Computed values

1. low-density a-InGaZnO4 (ρ = 5.24 g/cm³), Ga atom (bonded to 4 O at 1.81 to 1.85 Å), quenched sample no. 1, free of defects: r²SCAN with semicore states (remark: such values missed their lab check; a learned potential made the glass) C_Q (e²qQ/h) of ⁷¹Ga 15.0 MHz